DFT results

| Crystal | Symmetry | Case | Method | Remark | γ$_{surf}$ [J m⁻²] |
|---|---|---|---|---|---|
| rhombohedral AuMg$_4$PtRh$_2$ (10-10) | R-3m | thickness t = 3.8 Å | DFT (PBEsol) | - | 1.66 |
| In2GaP2As | P-3m1 | (10-10) surface, 9.9 Å film | HSE06 hybrid DFT | doubtful: it includes the strain energy of another functional's geometry | 0.09 |
| tetragonal Ru$_3$Sc$_4$Si (110) | P4/mmm | thickness t = 9.1 Å | r2SCAN+SOC | doubtful: it includes the strain energy of another functional's geometry | 1.91 |
| tetragonal PRh$_3$Y (100) | I4mm | thickness t = 3.9 Å | HSE06 hybrid DFT | doubtful: it includes the strain energy of another functional's geometry | 1.69 |
| DyPd₂Sn(110) surface | #225 | 9.5-Å-thick slab | SevenNet-l3i5 (machine-learned potential) | - | 0.69 |
| tetragonal MnPdSi$_2$Y (100) | I-4m2 | thickness t = 8.0 Å | PET-OMat-S (machine-learned potential) | - | 1.57 |
| monoclinic In$_5$N$_2$P$_3$ (010) | Cm | thickness t = 3.9 Å | DFT (PBEsol) | - | 0.61 |
| MoSiC2 | R3m | (11-20) surface, 4.6 Å film | PET-MAD-S 1.6 (machine-learned potential) | - | 2.05 |
| ScSnO2 | R-3m | (11-20) surface, 4.8 Å film | MS1 | doubtful: it includes the strain energy of another functional's geometry | 1.29 |
| MnP-type zirconium monotelluride (110) | - | thickness t = 10.0 Å | r2SCAN+D3(BJ)-ATM+SOC | doubtful: it includes the strain energy of another functional's geometry | 1.35 |
| Au4Ag3Sn2 | C2/m | (100) surface, 4.4 Å film | DFT (PBEsol) | - | 0.90 |
| AlB$_2$Cr$_2$ MAB phase (100) | - | thickness t = 8.7 Å | DFT (PBEsol) | - | 3.64 |
| monoclinic Nb$_5$V (110) | C2/m | thickness t = 6.1 Å | HISS+SOC | doubtful: it includes the strain energy of another functional's geometry | 2.57 |
| Mo2PtC | P-3m1 | (10-10) surface, 7.5 Å film | r2SCAN+SOC | - | 2.13 |
| tetragonal LaPd$_2$Sb$_2$ (100) | P4/nmm | thickness t = 4.6 Å | MACE-MPA-0 (machine-learned potential) | - | 0.64 |
| orthorhombic cesium selenide (010) | Fdd2 | thickness t = 4.8 Å | DFT (PBEsol) | - | 0.07 |
| tetragonal Fe$_4$NiPt$_4$ (100) | I4/mmm | thickness t = 8.1 Å | PET-OMat-S (machine-learned potential) | - | 2.22 |
| imiterite (Ag2HgS2) | P21/c | (010) surface, 3.9 Å film | HSE12s | doubtful: it includes the strain energy of another functional's geometry | 0.43 |
| tetragonal C$_4$Ti$_3$W (100) | I4/mmm | thickness t = 6.4 Å | r2SCAN meta-GGA | - | 1.61 |
| CoNiZnGe | F-43m | (110) surface, 8.1 Å film | r2SCAN+rVV10 | - | 1.60 |
| tetragonal AlCr$_5$ (101) | P4/mmm | thickness t = 10.9 Å | DFT (PBEsol) | doubtful | 3.22 |
| hexagonal InMo$_3$S$_3$ (0001) | P6$_3$/m | thickness t = 4.4 Å | PET-MAD-S 1.6 (machine-learned potential) | - | 0.97 |
| monoclinic AgITe (110) | C2/m | thickness t = 11.7 Å | r2SCAN meta-GGA | - | 0.30 |
| TiNiCu2 | P4/nmm | (001) surface, 10.4 Å film | TM | doubtful: it includes the strain energy of another functional's geometry | 2.57 |
| tetragonal CuNiPd (110) | I4mm | thickness t = 7.5 Å | DFT (PBEsol) | - | 2.05 |
| orthorhombic Ca$_2$CdSb$_2$ (100) | Cmc2$_1$ | thickness t = 9.2 Å | HSE06 hybrid DFT | - | 0.77 |
| rhombohedral CdInSSb (11-20) | R3m | thickness t = 6.6 Å | r2SCAN meta-GGA | - | 0.37 |
| Rb2NaNiF6 | Fm-3m | (110) surface, 5.9 Å film | DFT (PBEsol) | - | 0.39 |
| MnFe2Ni3 | P4/nmm | (100) surface, 5.2 Å film | DFT (PBEsol) | - | 2.67 |
| hexagonal BrCaHS (11-20) | P6$_3$mc | thickness t = 4.3 Å | r2SCAN meta-GGA | - | 0.29 |
| tetragonal GaLaRh (100) | P4/nmm | thickness t = 4.3 Å | HSE12s | doubtful: it includes the strain energy of another functional's geometry | 1.07 |
| hexagonal Ca$_2$Cu$_3$Zn (10-10) | P6$_3$/mmc | thickness t = 4.6 Å | HSE06 hybrid DFT | doubtful: it includes the strain energy of another functional's geometry | 0.61 |